First-principles data

| compound | system | theory | remark | result |
|---|---|---|---|---|
| gas-phase dissociative ionization e⁻ + Mo(cod)(CO)4 → Mo(cod)(CO)3⁺ + CO + 2 e⁻ | cod: 1,5-cyclooctadiene | ωB97M-V//ωB97X-D3(BJ) | not checked against measurements; far from the other functionals | thermochemical threshold energy at 0 K 8.10 eV |
| H interstitial in amorphous In-Ga-O (In:Ga = 1:1) | 180-atom sample no. 1, Fermi level at the conduction band minimum, against ½H2 | HSE | a learned potential made the glass; the activation energy is too high, to judge by measurements | lowest formation energy plus long-range migration barrier (charge +1) 0.23 eV |
| a-SiO2/a-InGaZnO4 stack (model 2) | O atom (bonded to 1 H at 0.97 Å, 2 Ga at 1.87 to 2.27 Å and 1 Zn at 2.17 Å; bonded to the added H; 5.0 Å into the amorphous InGaZnO4 from the interface) at interstitial H (charge +1; 5.0 Å into the amorphous InGaZnO4 from the interface) in a stack | PBEsol ΔSCF on HSE06 geometries | atoms' shifts narrowly missed their lab check; one small model of the interface; includes a wider rearrangement of the stack | core-level O 1s binding-energy shift (relative to the same atom without the defect) 1.52 eV; initial-state part of the O 1s shift (relative to the same atom without the defect) 1.02 eV; final-state (screening) part of the O 1s shift (relative to the same atom without the defect) 0.50 eV |
| reaction 3 Ir(CH2CHCH2)(CO)3(g) + SiH2Cl2(g) → Ir3Si(s) + 3/2 CH3CHCH2(g) + 3/2 CH2CCH2(g) + 9 CO(g) + 2 HCl(g) | - | ωB97M(2) with measured sublimation enthalpies and rev-vdW-DF2's formation energy of the solid | the same calculation in ωB97M-V missed its lab check | reaction enthalpy at 298 K 6.86 eV |